Computed values

Within SCAN+rVV10, an atomically thin sheet of rhombohedral indium monoselenide (3L) is found to have an ionization energy of 5.73 eV.